First-principles data

Phosphorus trapped by the nickel vacancy in trinickel aluminide in Pm-3m (P next to 8 Ni and 4 Al) was studied in r²SCAN (remark: run without spin, though r2SCAN would give the crystal moments), where its d_min(P-Ni) equals 2.39 angstrom, its d_min(P-Al) equals 2.65 angstrom and its P–vacancy distance (vacancy on the nearest ideal Ni site) equals 0.00 angstrom.